r2SCAN+rVV10 run on LaFBr2 (P63/mmc), +0.75% [11-20] uniaxial strain finished: mean atomic volume = 27 Å^3/atom
HSE12s run on Zn-Ni-Cu compound ZnNi2Cu3 (P6/mmm) (remark: doubtful: the k-mesh, or the interpolation on it, may be too coarse) finished: density of states within about 0.2 eV of the Fermi energy = 0.295 states/eV per atom
DFT-PBEsol run on NbW3Ti2C3 (P3m1) finished: density of states within about 0.2 eV of the Fermi energy = 0.445 states/eV per atom, G_VRH = 134.7 GPa, aggregate Young's modulus Y (VRH) = 344.5 GPa, elastic stiffness c11 = 473.8 GPa, elastic stiffness c12 = 142.9 GPa, elastic stiffness c13 = 156.0 GPa
DFT-PBEsol run on fergusonite YTaO4 (C2/c), +3% strain along the [100] axis, no transverse cell relaxation finished: lowest zone-centre optic mode frequency (negative when imaginary) = 102.3 1/cm
DFT-r2SCAN run on ordered In0.75Ga0.25Sb0.25As0.75 (Amm2), ε_biax = +3.6% in the (100) plane finished: lowest zone-centre optic mode frequency (negative when imaginary) = 46.54 1/cm
DFT-PBEsol run on potassium lutetium oxide (KLuO2) (P63/mmc) (remark: without LO-TO splitting) finished: ω_max(Γ) = 499 1/cm
MACE-MPA-0 (machine-learned potential) run on Sc4SnC2Se (P-6m2) finished: bulk modulus K = 93 GPa
DFT-PBEsol run on ordered BaZrAs0.5P0.5 (Imma) finished: lowest zone-centre optic mode frequency (negative when imaginary) = 57.51 1/cm
DFT (LDA) run on ordered Mg0.5Zn0.5KH2F (I4/mmm) (remark: doubtful: it includes the strain energy of another functional's geometry) finished: E_mix (ref. MgK2ZnF6 and MgK2ZnH6, both Fm-3m) = -0.397 meV atom⁻¹
DFT-r2SCAN run on hafnium germanide (HfGe) (P63/mmc), wurtzite input cell finished: density of states within about 0.2 eV of the Fermi energy = 0.154 states/eV per atom, direction-averaged ω_p = 2.227 eV, ħω_p,ab = 1.641 eV, unscreened plasma frequency along c = 3.080 eV, ρ_0λ averaged over transport directions = 61.13 10⁻¹⁶ Ω m², basal-plane ρλ = 100.4 10⁻¹⁶ Ω m²
SevenNet-l3i5 (machine-learned potential) run on CdIn2GeSbAs3 (Cm), +0.75% [010] uniaxial strain finished: energy difference ΔE with respect to the unstrained lattice = 0.249 meV atom⁻¹, uniaxial normal stress (compression negative) = 0.361 GPa
DFT-PBEsol run on Ti2InC MAX phase, ε_biax = +1.2% in the (10-10) plane finished: mean atomic volume = 15 Å^3/atom